DFT results

With DFT-r2SCAN, we obtain for an N dangling bond (backed by three Ga) near the interface of SiO2 on the polar faces of GaN (1.0 Å into the GaN from interface 2, the N face, (000-1), of GaN against SiO2, Fermi level at the VBM of GaN, against H2 molecules) (remark: one site in one model; not checked against measurements) a formation energy of the charge state 0 defect from the hydrogen-passivated site of 2.51 eV and a formation energy of the charge state -1 defect from the hydrogen-passivated site of 3.68 eV.

Calculations on a C dangling bond (backed by three Si, a C adatom on the hollow site) near the interface of SiO2 on the polar faces of 4H-SiC (model 4) (0.4 Å into the amorphous SiO2 from interface 1, the Si face, (0001), of 4H-SiC against SiO2, Fermi level at the VBM of 4H-SiC, against H2 molecules) with HISS (remark: one site in one model; not checked against measurements) yield a formation energy of the charge state +1 defect from the hydrogen-passivated site of 2.13 eV, a formation energy of the charge state 0 defect from the hydrogen-passivated site of 2.43 eV and a formation energy of the charge state -1 defect from the hydrogen-passivated site of 4.97 eV.

Calculations on a Si dangling bond (backed by three Si, a centre of the Pb family) near the interface of SiO2/Si(111) (model 2) (Fermi level at the VBM of Si, H2 molecules as reference, 1.1 Å into Si from interface 2) with HISS (remark: one site in one model; not checked against measurements) yield a formation energy of the charge state +1 defect from the hydrogen-passivated site of 1.00 eV, a formation energy of the charge state 0 defect from the hydrogen-passivated site of 1.23 eV and a formation energy of the charge state -1 defect from the hydrogen-passivated site of 2.56 eV.

With HISS, we obtain for a dangling O bond (O bonded to only one Al) near the amorphous Al2O3/single-layer WSe2 interface (1.2 Å into the amorphous Al2O3 from interface 2, Fermi level at the VBM of monolayer WSe2, against H2 molecules) (remark: one site in one model; not converged with the cell's size; not checked against measurements) a formation energy of the charge state +1 defect from the hydrogen-passivated site of 3.72 eV.

Calculations on trivalent Si center back-bonded to two N atoms and one O atom near the Si(001)/Si4O5N2 interface (4.1 Å into the a-Si4O5N2 layer from interface 1, EF at EV(Si), reference: H2 molecules) with DFT-r2SCAN (remark: one site in one model; not checked against measurements) yield a formation energy of the charge state +1 defect from the hydrogen-passivated site of 1.09 eV, a formation energy of the charge state 0 defect from the hydrogen-passivated site of 0.63 eV and a formation energy of the charge state -1 defect from the hydrogen-passivated site of 1.69 eV.

Calculations on an N dangling bond (backed by three Al) near the interface of Al2O3 on Al0.25Ga0.75N(0001) (1.3 Å into the Al0.25Ga0.75N from interface 2, the N face, (000-1), of Al0.25Ga0.75N against Al2O3, Fermi level at the VBM of Al0.25Ga0.75N, against H2 molecules) with DFT-HSE06 (remark: one site in one model; not checked against measurements) yield a formation energy of the charge state +1 defect from the hydrogen-passivated site of 1.89 eV, a formation energy of the charge state 0 defect from the hydrogen-passivated site of 2.56 eV and a formation energy of the charge state -1 defect from the hydrogen-passivated site of 4.06 eV.

With HISS, we obtain for a near-interface Si dangling bond with one Ge and two Si back-bonds at SiO2-covered Si0.5Ge0.5(001) strained to Si (0.8 Å into the Si0.5Ge0.5 from interface 2, Fermi level at the VBM of Si0.5Ge0.5, against H2 molecules) (remark: one site in one model; not checked against measurements) a formation energy of the charge state +1 defect from the hydrogen-passivated site of 1.60 eV, a formation energy of the charge state 0 defect from the hydrogen-passivated site of 1.18 eV and a formation energy of the charge state -1 defect from the hydrogen-passivated site of 1.91 eV.

With DFT-HSE06, we obtain for an O3≡Si• dangling bond near the SiO2/Si0.75Ge0.25(001) interface, with the Si0.75Ge0.25 pseudomorphically strained to Si (3.6 Å into the amorphous SiO2 from interface 2, Fermi level at the VBM of Si0.75Ge0.25, against H2 molecules) (remark: one site in one model; not checked against measurements) a formation energy of the charge state +1 defect from the hydrogen-passivated site of 2.14 eV, a formation energy of the charge state 0 defect from the hydrogen-passivated site of 1.97 eV and a formation energy of the charge state -1 defect from the hydrogen-passivated site of 3.56 eV.

With DFT-r2SCAN, we obtain for a near-interface Ge dangling bond with three Ge back-bonds at HfO2/Ge(001) (0.6 Å into the Ge from interface 2, the lower (001) face of Ge against HfO2, Fermi level at the VBM of Ge, against H2 molecules) (remark: one site in one model; not checked against measurements) a formation energy of the charge state +1 defect from the hydrogen-passivated site of 1.30 eV, a formation energy of the charge state 0 defect from the hydrogen-passivated site of 0.80 eV and a formation energy of the charge state -1 defect from the hydrogen-passivated site of 0.56 eV.

Calculations on DB_Si (Ge2Si back-bond configuration) near the Si0.75Ge0.25(001)/SiO2/HfO2 interface (Si0.75Ge0.25 at the in-plane lattice constant of Si) (0.6 Å into the Si0.75Ge0.25 from interface 4, the lower (001) face of Si0.75Ge0.25 against SiO2, Fermi level at the VBM of Si0.75Ge0.25, against H2 molecules) with DFT-HSE06 (remark: one site in one model; not checked against measurements) yield a formation energy of the charge state +1 defect from the hydrogen-passivated site of 1.36 eV, a formation energy of the charge state 0 defect from the hydrogen-passivated site of 1.05 eV and a formation energy of the charge state -1 defect from the hydrogen-passivated site of 1.54 eV.

With HISS, we obtain for a Si dangling bond (backed by two N and one O) near the interface of SiO2 on Si3N4 (0.7 Å into the amorphous Si3N4 from interface 2, Fermi level at the VBM of amorphous Si3N4, against H2 molecules) (remark: one site in one model; not checked against measurements) a formation energy of the charge state 0 defect from the hydrogen-passivated site of 1.85 eV and a formation energy of the charge state -1 defect from the hydrogen-passivated site of 4.87 eV.

Calculations on a dangling O bond (O bonded to only one Al) near the amorphous Al2O3/single-layer MoS2 interface (0.3 Å into the amorphous Al2O3 from interface 2, Fermi level at the VBM of monolayer MoS2, against H2 molecules) with HSE06+D3(BJ) (remark: one site in one model; includes a wider rearrangement of the stack; not converged with the cell's size; not checked against measurements) yield a formation energy of the charge state +1 defect from the hydrogen-passivated site of 0.92 eV.

Calculations on a Si dangling bond (backed by two Si and one O) near the interface of HfO2 on Si(001) (0.5 Å into the Si from interface 1, the upper (001) face of Si against HfO2, Fermi level at the VBM of Si, against H2 molecules) with HISS (remark: one site in one model; not checked against measurements) yield a formation energy of the charge state +1 defect from the hydrogen-passivated site of 0.99 eV, a formation energy of the charge state 0 defect from the hydrogen-passivated site of 1.41 eV and a formation energy of the charge state -1 defect from the hydrogen-passivated site of 2.77 eV.

Calculations on a Si dangling bond (backed by two Si and one O) near the interface of ZrO2/SiO2 on Si(001) (0.6 Å into the Si from interface 1, the upper (001) face of Si against SiO2, Fermi level at the VBM of Si, against H2 molecules) with DFT-r2SCAN (remark: one site in one model; not checked against measurements) yield a formation energy of the charge state +1 defect from the hydrogen-passivated site of 1.09 eV, a formation energy of the charge state 0 defect from the hydrogen-passivated site of 1.21 eV and a formation energy of the charge state -1 defect from the hydrogen-passivated site of 2.28 eV.

Calculations on an N DB with three Ga back bonds near the SiO2/Al0.25Ga0.75N interfaces on the polar faces (SiO2 on N-face Al0.25Ga0.75N(000-1), 1.1 Å into Al0.25Ga0.75N from interface 2, Fermi energy at the Al0.25Ga0.75N valence band edge, with respect to H2 molecules) with DFT-r2SCAN (remark: one site in one model; not checked against measurements) yield a formation energy of the charge state 0 defect from the hydrogen-passivated site of 2.57 eV and a formation energy of the charge state -1 defect from the hydrogen-passivated site of 3.99 eV.

With DFT-HSE06, we obtain for a Ga dangling bond (backed by three N) near the interface of HfO2 on GaN(0001) (0.7 Å into the GaN from interface 1, the Ga face, (0001), of GaN against HfO2, Fermi level at the VBM of GaN, against H2 molecules) (remark: one site in one model; not checked against measurements) a formation energy of the charge state +1 defect from the hydrogen-passivated site of -1.66 eV, a formation energy of the charge state 0 defect from the hydrogen-passivated site of 1.22 eV and a formation energy of the charge state -1 defect from the hydrogen-passivated site of 4.51 eV.

With DFT-r2SCAN, we obtain for a dangling bond on an N atom bonded to two Si, near the Si2N2O–Si(001) interface (4.6 Å into the a-Si2N2O layer from interface 1, EF at EV(Si), reference: H2 molecules) (remark: one site in one model; not checked against measurements) a formation energy of the charge state -1 defect from the hydrogen-passivated site of 1.71 eV.

With DFT-HSE06, we obtain for an In dangling-bond defect (two In–P back bonds, one In–O) in the interfacial region of Al2O3 on In-terminated InP(001) (0.3 Å into the InP from interface 2, the lower cation-terminated (001) face of InP against Al2O3, Fermi level at the VBM of InP, against H2 molecules) (remark: one site in one model; not checked against measurements) a formation energy of the charge state 0 defect from the hydrogen-passivated site of 0.39 eV and a formation energy of the charge state -1 defect from the hydrogen-passivated site of 1.96 eV.

Calculations on a Si dangling bond (backed by three Si, a centre of the Pb family) near the interface of HfO2/SiO2/Si(110) (0.9 Å into the Si from interface 1, the upper (110) face of Si against SiO2, Fermi level at the VBM of Si, against H2 molecules) with DFT-HSE06 (remark: one site in one model; not checked against measurements) yield a formation energy of the charge state +1 defect from the hydrogen-passivated site of 0.41 eV, a formation energy of the charge state 0 defect from the hydrogen-passivated site of 0.73 eV and a formation energy of the charge state -1 defect from the hydrogen-passivated site of 1.99 eV.

With DFT-HSE06, we obtain for an O dangling bond (backed by one Ge) near the interface of GeO2 on Ge(001) (5.0 Å into the a-GeO2 layer from interface 2, EF at EV(Ge), reference: H2 molecules) (remark: one site in one model; not checked against measurements) a formation energy of the charge state 0 defect from the hydrogen-passivated site of 3.13 eV and a formation energy of the charge state -1 defect from the hydrogen-passivated site of 3.04 eV.

Calculations on a •Si≡Si_3 centre near the interface of Si(001)/SiO2/Hf0.5Zr0.5O2 (0.7 Å into the Si from interface 4, the lower (001) face of Si against SiO2, Fermi level at the VBM of Si, against H2 molecules) with HISS (remark: one site in one model; not checked against measurements) yield a formation energy of the charge state +1 defect from the hydrogen-passivated site of 1.11 eV, a formation energy of the charge state 0 defect from the hydrogen-passivated site of 1.12 eV and a formation energy of the charge state -1 defect from the hydrogen-passivated site of 2.22 eV.

With DFT-r2SCAN, we obtain for a near-interface Si dangling bond with three C back-bonds at Al2O3/4H-SiC(0001) (0.9 Å into the 4H-SiC from interface 1, the Si face, (0001), of 4H-SiC against Al2O3, Fermi level at the VBM of 4H-SiC, against H2 molecules) (remark: one site in one model; not checked against measurements) a formation energy of the charge state +1 defect from the hydrogen-passivated site of 0.47 eV, a formation energy of the charge state 0 defect from the hydrogen-passivated site of 1.59 eV and a formation energy of the charge state -1 defect from the hydrogen-passivated site of 3.73 eV.

With HISS, we obtain for an N dangling bond (backed by two Si) near the interface of Si3N4 on the polar faces of GaN (3.4 Å into the amorphous Si3N4 from interface 2, the N face, (000-1), of GaN against Si3N4, Fermi level at the VBM of GaN, against H2 molecules) (remark: one site in one model; not checked against measurements) a formation energy of the charge state 0 defect from the hydrogen-passivated site of 2.25 eV and a formation energy of the charge state -1 defect from the hydrogen-passivated site of 4.34 eV.

Calculations on a Si dangling bond (backed by two Si and one O) near the interface of Al2O3/SiO2 on Si(001) (0.6 Å into the Si from interface 1, the upper (001) face of Si against SiO2, Fermi level at the VBM of Si, against H2 molecules) with DFT-HSE06 (remark: one site in one model; not checked against measurements) yield a formation energy of the charge state +1 defect from the hydrogen-passivated site of 1.15 eV, a formation energy of the charge state 0 defect from the hydrogen-passivated site of 1.36 eV and a formation energy of the charge state -1 defect from the hydrogen-passivated site of 2.49 eV.